Computed values

* MgCr2O7 (Ama2): GGA-PBE net magnetic moment 0.00 μB/atom
* Re6BC3 (P-6m2): r²SCAN net magnetic moment 0.00 μB/atom
* Mg2IrCu (Fm-3m): r²SCAN volume 14.8 Å³/atom
* Zr2P (I4/mcm): r²SCAN formation energy -1.14 eV/atom
* Sr2ScGaO5 (Ima2): DD-r²SCANH with spin-orbit coupling excess of the least direct gap over the band gap by DD-r2SCANH 0.00 eV
* Ac2NiMnO6 (P-3m1): r²SCAN+U calculated least direct gap 2.06 eV
* YMg2Co2 (Cmcm): r²SCAN formation energy -0.08 eV/atom
* LaScGe3 (P63/mmc): r²SCAN calculated band gap 0.00 eV
* Li9V15O32 (P-1): r²SCAN+U volume 10.1 Å³/atom
* TiCoH (Pmma), double counting: fixed, kelvin: 600: PBEsol+DMFT at 600 K with a fixed double counting, paramagnetic paramagnet's gap by DMFT 0.0 eV, mass enhancement by DMFT 1.5, electronic heat capacity coefficient γ by DMFT, per formula unit 10.8 mJ/(mol K²), paramagnet's largest lasting local moment along one axis by DMFT 0.4 μB, largest instantaneous local moment along one axis by DMFT 1.63 μB
* CsHgSbSe3 (Cmcm): r²SCAN volume 32.1 Å³/atom
* Li2Fe5S8 (C2): r²SCAN volume 20.3 Å³/atom